zinc gold germanide ZnAuGe₂ (Pmn2₁)
functional: PET-OMAD-S (machine-learned potential)
remark: doubtful: it relaxed to a cell whose proportions differ from the given one's by over 8%
cell volume per atom: 17.8 A^3/atom